DFT results

Formula; Symmetry; Method; Average Ca-site bond length (5 nearest neighbors) [Å]
CaCdVO₄; Cm, monoclinic; DFT (r2SCAN); 2.256